Computed values

Ca6N3Se [P21/m, #11] by r2SCAN shifted to the HSE06 gap → n (λ = 589 nm, E at 25° to a) 2.16, refractive index (589 nm, 38° from c) 2.60, n_b(589 nm) 2.65